Li on Mg's site in MgPd2PtO6 (Cmmm) was studied in HSE06, where its transition level above valence band (0/-1) equals 0.01 eV and its transition level below conduction band (0/-1) equals 0.48 eV.
A dysprosium atom occupying a germanium lattice site in GeSeS (P2_1/c, #14) was studied in r²SCAN+rVV10 with HSE06 band edges (remark: 4f levels left out), where its transition level above valence band (+1/0) equals 0.85 eV, its transition level below conduction band (+1/0) equals 1.76 eV, its transition level above valence band (0/-1) equals 0.89 eV and its transition level below conduction band (0/-1) equals 1.73 eV.
A tin vacancy defect in TlI-type SnS was studied in HSE06 (remark: By its imaginary polar vibration the perfect crystal would distort at 0 K, and these numbers are for the undistorted form), where its transition level above valence band (0/-1) equals 0.00 eV, its transition level below conduction band (0/-1) equals 0.56 eV, its transition level above valence band (-1/-2) equals 0.00 eV and its transition level below conduction band (-1/-2) equals 0.56 eV.
An aluminum atom occupying a zinc lattice site in MgZnSe2 (P-4m2, #115) was studied in HSE06 (remark: further charges may be stable), where its transition level above valence band (+1/0) equals 2.90 eV and its transition level below conduction band (+1/0) equals 0.04 eV.
A pair made of a fluorine atom occupying an oxygen lattice site and an interstitial hydrogen atom in polar orthorhombic HfO2 (Pca2_1, #29) was studied in PBE0, where its transition level above valence band (+2/0) equals 4.21 eV and its transition level above valence band (0/-2) equals 5.74 eV.
A nitrogen atom occupying a tellurium lattice site in Cu2CdSnTe4 (I-42m, #121) was studied in DD-RSH-CAM, where its transition level above valence band (0/-1) equals 0.04 eV and its transition level below conduction band (0/-1) equals 0.82 eV.
A pair made of aluminum at a substitutional site and zinc at a substitutional site in Si-I was studied in HSE06, where its transition level above valence band (0/-1) equals 0.21 eV and its transition level below conduction band (0/-1) equals 0.93 eV.
Within r2SCAN, a pair made of a sulfur atom occupying a phosphorus lattice site and an indium vacancy defect in ZB InP (remark: S_P–v_In(+4) can rearrange into a lower defect; the host may rearrange around S_P–v_In(+4); S_P–v_In(+1) can rearrange into a lower defect; S_P–v_In can rearrange into a lower defect; at or just beyond a band edge in HSE06) is found to have a transition level above valence band (+4/+1) of -0.45 eV.
Within HSE06, an interstitial hydrogen atom in kappa-Al2O3 is found to have a transition level above valence band (+1/-1) of 4.88 eV and a transition level below conduction band (+1/-1) of 2.12 eV.
A nitrogen-on-germanium antisite defect in phenacite-type Ge3N4 was studied in DD-RSH-CAM, where its transition level above valence band (+1/0) equals 1.21 eV, its transition level below conduction band (+1/0) equals 3.21 eV, its transition level above valence band (0/-1) equals 2.52 eV, its transition level below conduction band (0/-1) equals 1.91 eV, its transition level above valence band (-1/-2) equals 3.01 eV and its transition level below conduction band (-1/-2) equals 1.42 eV.
A rhenium vacancy defect in TlRe3Se4Cl2 (P-1, #2) (2i position, fractional coordinates 0.28, 0.42, 0.02) was studied in HSE06, where its transition level above valence band (-1/-2) equals 1.56 eV, its transition level below conduction band (-1/-2) equals 0.63 eV, its transition level above valence band (-2/-3) equals 2.09 eV and its transition level below conduction band (-2/-3) equals 0.09 eV.
Within r2SCAN, a pair made of a magnesium atom occupying an indium lattice site and an indium vacancy defect in bixbyite In2O3 (Ia-3, #206) (remark: Mg_In–v_In(-4) may not be converged) is found to have a transition level above valence band (-3/-4) of 1.91 eV.
A chlorine atom occupying an oxygen lattice site in orthorhombic LaRhO3 (Wyckoff position 8d at (0.2, 0.55, 0.7)) was studied in HSE06 (remark: further charges may be stable), where its transition level above valence band (+1/0) equals 1.69 eV and its transition level below conduction band (+1/0) equals 0.44 eV.
Within HSE06, interstitial H in InGeTe3 (P-31m) (remark: further charges may be stable) is found to have a transition level above valence band (+1/-1) of 0.95 eV and a transition level below conduction band (+1/-1) of 0.10 eV.
Within HSE06, Mg on Al's site in GaAlSb2 (I-42d) is found to have a transition level above valence band (0/-1) of 0.02 eV and a transition level below conduction band (0/-1) of 1.39 eV.
Within r²SCAN+rVV10 with HSE06 band edges, a cobalt atom occupying a gallium lattice site in InGa2As3 (Cc, #9) (4a site at (0.5, 0.25, -0.0)) is found to have a transition level above valence band (0/-1) of 0.22 eV and a transition level below conduction band (0/-1) of 0.79 eV.